DFT results

Q: What does DFT-r2SCAN give for EuHP₄O₁₂ [P1̄]?
A: The calculated direct band gap is 0.84 eV.

Task: estimate the DFT-HSE06 result for Li₃VSe₂S₂ [Cmm2].
Answer: calculated direct band gap 2.93 eV and calculated fundamental gap including spin–orbit effects 2.59 eV

Q: What does r2SCAN+rVV10 give for KPbInCl₆ [P3̄1c]?
A: The calculated direct band gap is 4.16 eV and the calculated fundamental gap including spin–orbit effects is 4.01 eV.

Task: estimate the DFT-HSE06 result for HgZn3S4 [P-43m].
Answer: calculated direct band gap 2.39 eV, calculated fundamental gap including spin–orbit effects 2.36 eV and calculated lowest direct energy gap with spin–orbit effects 2.36 eV

When SrSn(PO4)2 (phase not stated) is measured, the optical gap is 3.76 eV (UV absorption edge, UV-Vis absorption).
Task: estimate the DFT-HSE06 result for SrSn(PO₄)₂ [P3̄].
Answer: calculated direct band gap 6.15 eV, calculated fundamental gap including spin–orbit effects 5.86 eV and calculated lowest direct energy gap with spin–orbit effects 6.14 eV

Task: estimate the DFT-HSE06 result for CePmO2Te [I4mm] (remark: 4f levels left out).
Answer: calculated direct band gap 2.70 eV

Task: estimate the DFT-HSE06 result for Eu₂UO₅ [C2/c].
Answer: calculated direct band gap 0.22 eV

When AgAsSe2 (rocksalt (B1), Fm-3m) is measured, the band gap is 0.9 eV.
Q: What does DFT-HSE06 give for AgAsSe₂ [R3̄m]?
A: The calculated direct band gap is 1.23 eV and the calculated fundamental gap including spin–orbit effects is 0.37 eV.